Calculated properties

r²SCAN with semicore states gives an O atom (bonded to 2 Ga and 1 Zn at 1.83 to 1.93 Å) in amorphous GaZnO_x (Ga/Zn = 1/1) (defect-free, quenched sample 5) (remark: such values missed their lab check; a learned potential made the glass) an electric quadrupole coupling constant C_Q of the O-17 nucleus of 5.54 MHz.

DFT (r2SCAN) gives an O atom (bonded to 2 Ga and 1 Zn; to 3 Ga and 1 Zn without the defect; 3.49 Å from the defect) at an O vacancy holding two H (charge +2; as one H on metal and a hydroxyl; the missing O was bonded to 3 Ga; nearest metals Ga at 1.9 Å, Ga at 2.0 Å, Ga at 2.1 Å, Zn at 3.0 Å and Ga at 3.1 Å) in amorphous GaZnO_x (Ga/Zn = 5/1) (remark: such values missed their lab check; a learned potential made the glass) an electric quadrupole coupling constant C_Q of the O-17 nucleus of 3.28 MHz and a quadrupolar asymmetry of 0.78.

LAK on r²SCAN geometries gives an O atom (of a hydroxyl; neighbours Zn at 1.97 Å (which has 4 O), Zn at 2.07 Å (4 O), In at 2.27 Å (5 O); H at 0.969 Å; 0.97 Å from the defect) at interstitial H (charge +1; as a hydroxyl; nearest metals Zn at 2.4 Å, Zn at 2.5 Å, Zn at 2.7 Å, In at 2.8 Å and Zn at 3.0 Å) in amorphous InZnO_x (In/Zn = 1/3) (remark: such values missed their lab check; a learned potential made the glass) an electric quadrupole coupling constant C_Q of the O-17 nucleus of -7.00 MHz and a quadrupolar asymmetry of 0.17.

DFT (r2SCAN) predicts that an O atom (bonded to 3 Ga; 2.65 Å from the defect) at an O vacancy holding two H (charge 0; as two H on metals; the missing O was bonded to 2 In and 2 Ga; nearest metals Ga at 2.0 Å, Ga at 2.0 Å, In at 2.6 Å, In at 2.6 Å and Ga at 3.5 Å) in amorphous InGaO_x (In/Ga = 2/1) (remark: such values missed their lab check; a learned potential made the glass) has an electric quadrupole coupling constant C_Q of the O-17 nucleus of 4.67 MHz and a quadrupolar asymmetry of 0.78.

LAK on r²SCAN geometries predicts that an O atom (bonded to 4 Ga; 3.71 Å from the defect) at an O vacancy holding two H (charge 0; as two H on metals; the missing O was bonded to 3 Ga; nearest metals Ga at 2.0 Å, Ga at 2.1 Å, Ga at 2.5 Å, Ga at 3.4 Å and In at 3.5 Å) in amorphous InGaO_x (In/Ga = 1/5) (remark: such values missed their lab check; a learned potential made the glass) has an electric quadrupole coupling constant C_Q of the O-17 nucleus of 2.95 MHz.

r²SCAN with semicore states predicts that an O atom (bonded to 1 In, 1 Ga and 2 Zn at 1.88 to 2.19 Å) in amorphous In-Ga-Zn oxide (In:Ga:Zn = 2:1:3) (defect-free, quenched sample 6) (remark: such values missed their lab check; a learned potential made the glass) has an electric quadrupole coupling constant C_Q of the O-17 nucleus of -2.49 MHz.

LAK on r²SCAN geometries gives an O atom (bonded to 4 In; 3.77 Å from the defect) at an O vacancy holding two H (charge 0; as two H on metals; the missing O was bonded to 2 In and 2 Zn; nearest metals Zn at 2.1 Å, In at 2.3 Å, In at 2.5 Å, In at 3.0 Å and Zn at 3.3 Å) in amorphous InZnO_x (In/Zn = 2/1) (remark: such values missed their lab check; a learned potential made the glass; includes a lasting rearrangement of the glass) an electric quadrupole coupling constant C_Q of the O-17 nucleus of -1.79 MHz.

DFT (r2SCAN) gives an O atom (bonded to 2 In and 2 Zn; 3.53 Å from the defect) at an O vacancy holding two H (charge +2; as one H on metal and a hydroxyl; the missing O was bonded to 4 Zn; nearest metals Zn at 1.9 Å, Zn at 1.9 Å, Zn at 2.0 Å, Zn at 2.0 Å and Ga at 3.6 Å) in amorphous InGaZnO_x (In/Ga/Zn molar ratio 5/1/6) (remark: such values missed their lab check; a learned potential made the glass) an electric quadrupole coupling constant C_Q of the O-17 nucleus of -1.84 MHz and a quadrupolar asymmetry of 0.34.